[r2SCAN+rVV10//rev-vdW-DF2] the reaction C2H4* → CH2CH* + H* on Si-terminated ZrSi2(021) (axes c < a < b) (remark: the same calculation in rev-vdW-DF2 missed its lab check; the barrier may be too low, as DFT didn't follow the whole path): activation barrier from the adsorbed reactant = 0.96 eV, energy of the transition state relative to the gas-phase reactant = -0.49 eV
[r2SCAN-D4/SMD//B3LYP-D4 with no outer waters] aqueous conversion of [Ta(SO3)(OH)3(H2O)] (distorted octahedral, singlet, ligand bound by 2 O) to [Ta(SO3)(OH)3(H2O)2] (octahedral, singlet, ligand bound by 1 O), balanced by liquid water; ligand, in any protonation state: sulfite (remark: not checked against measurements): standard Gibbs energy change at 25 °C = 13.3 kJ/mol
[HSE06 on r2SCAN geometries] amorphous In-Ga-Zn oxide (In:Ga:Zn = 2:1:3), O atom (bonded to 2 In and 2 Ga; 3.72 Å from the defect) at an O vacancy (charge +2; the missing O was bonded to 2 In, 1 Ga and 1 Zn; nearest metals In at 2.2 Å, Ga at 2.3 Å, In at 2.3 Å, Zn at 2.9 Å and Zn at 3.4 Å) (remark: such values missed their lab check; a learned potential made the glass; includes a lasting rearrangement of the glass): quadrupole coupling C_Q of ¹⁷O = -1.76 MHz
[PBEsol on r2SCAN geometries] Mg (magnesium) in P6_3/mmc, no. 194, glide on (11-22) with slip vector 1/3[-1-123] (remark: not checked against measurements): unstable stacking fault energy (relaxed only along the normal) = 538 mJ/m²